Calculated properties

Within r2SCAN, BaMnPF in P4/nmm, #129 is found to have a percent change in lattice parameter a per 1% change in volume of 0.32 and a Δc/c (%) per 1% ΔV/V of 0.35.